According to r²SCAN+rVV10, tetragonal LiOsAs (space group P4/nmm) has a net spin moment of 0.0 μB per atom.
According to r²SCAN, tetragonal ScNbRhH2 (space group P4/nmm) has a net spin moment of 0.0 μB per atom.
At the r²SCAN+rVV10 level, tetragonal ordered ZnGe0.5Si0.5Sb2 (space group I-4) shows a net spin moment of 0.0 μB per atom.
At the r²SCAN+rVV10 level, AgAlI4 (space group I41/a) shows a net spin moment of 0.0 μB per atom.
According to GGA-PBEsol, cubic Si3P5 (space group Pm-3m) has a net spin moment of 0.0 μB per atom.
According to r²SCAN, orthorhombic Y2P4O13 (space group C2221) has a net spin moment of 0.0 μB per atom.
At the r²SCAN level, tetragonal ScGeH (space group I41/amd) shows a net spin moment of 0.0 μB per atom.
At the r²SCAN level, monoclinic RhTe2 (rhodium ditelluride) (space group C2/m) shows a net spin moment of 0.0 μB per atom.